First-principles data

## Σ13 (431)[-111] symmetric tilt grain boundary in bcc Mo
DFT (r2SCAN) results
remark: this method missed its lab check
grain boundary energy: 1.931 J/m²
excess volume per area: 0.25 Å

## Σ53 (6-41)[11-2] symmetric tilt grain boundary in bcc Ta
DFT (PBEsol) results
remark: the same calculation in r2SCAN missed its lab check; may depend on the cell's size
grain boundary energy: 1.514 J/m²

## Σ59 (553)[1-10] symmetric tilt grain boundary in CsCl-type NiAl
RPBE results
remark: not checked against measurements
grain boundary energy: 0.906 J/m²

## asymmetric 41.0° grain boundary (1 -11 7)/(3 -3 1) (Σ57) in CsCl-type RuAl
RPBE results
remark: not checked against measurements
grain boundary energy: 1.61 J/m²

## Σ13 (320)[001] symmetric tilt grain boundary in fluorite NiSi2
RPBE results
remark: not checked against measurements
grain boundary energy: 0.788 J/m²

## (11-24) twin boundary in TaN of WC structure type
RPBE results
remark: not checked against measurements
grain boundary energy: 2.339 J/m²

## Σ27 (115)[1-10] symmetric tilt grain boundary in L12 Al3Sc
DFT (PBEsol) results
remark: not checked against measurements
grain boundary energy: 0.914 J/m²

## asymmetric 43.2° grain boundary (5 -8 4)/(-10 -2 1) (Σ35) in L12 Al3Lu
DFT (PBEsol) results
remark: not checked against measurements
grain boundary energy: 1.03 J/m²